First-principles data

r2SCAN+rVV10 gives Hg<sub>2</sub>(OH)F<sub>3</sub>·H<sub>2</sub>O [P2<sub>1</sub>/m] (remark: with spin-orbit coupling) an energy relative to competing phases of 41 meV atom⁻¹.
r2SCAN+U predicts that Mg<sub>4</sub>Mo<sub>3</sub>O<sub>12</sub> [Pnma] has a ΔH<sub>f</sub> of -2.42 eV/atom.
r2SCAN+rVV10 predicts that Cs<sub>12</sub>Ag<sub>5</sub>BiCuTa<sub>5</sub>Te<sub>20</sub>Se<sub>4</sub> [F222] has a shear modulus μ of 5 GPa and an elastic modulus (E) of 15 GPa.
r2SCAN meta-GGA gives BaBi(BO<sub>3</sub>)(TeO<sub>3</sub>) [R3] a ΔH<sub>f</sub> of -1.93 eV/atom.
HSEsol predicts that CuCd<sub>15</sub>Ge<sub>15</sub>BiAs<sub>32</sub> [P-4] has a ρ<sub>calc</sub> of 5.72 g/cm^3 and an energy relative to competing phases of 18 meV atom⁻¹.
r2SCAN+rVV10 predicts that BaTm<sub>2</sub>Te<sub>4</sub> [Pnma] (remark: 4f moments left out) has a magnetic moment of 0.00 μB/atom.
r2SCAN meta-GGA gives K<sub>7</sub>La<sub>5</sub>H<sub>2</sub>O<sub>10</sub> [P-3m1] a shear modulus μ of 33 GPa and an elastic modulus (E) of 84 GPa.
r2SCAN meta-GGA gives the (10-13) surface plane of Ti<sub>3</sub>AlB<sub>4</sub>N<sub>2</sub> [P6<sub>3</sub>/mmc] an E<sub>surf</sub> of 3.05 J/m2.
r2SCAN meta-GGA predicts that the (010) surface plane of Na<sub>12</sub>Nb<sub>4</sub>O<sub>15</sub>(O<sub>2</sub>) [Cm] has an E<sub>surf</sub> of 0.74 J/m2.
r2SCAN meta-GGA gives Lu<sub>2</sub>Sc<sub>4</sub>ReN<sub>8</sub> [C2/m] a bulk modulus B<sub>0</sub> of 191 GPa.
r2SCAN meta-GGA gives V<sub>8</sub>O<sub>6</sub>(OH)<sub>10</sub>S [P-1] a V/N of 9.4 Å³ per atom.
r2SCAN meta-GGA predicts that interstitial H in Ta3BeB5 [P-62m] has a binding energy E<sub>b</sub> of one inserted H atom of -1.74 eV, a partial atomic volume of a single added H atom of 2.4 Å3 and a change in total magnetization of the cell upon insertion of one H atom of 0.00 μB.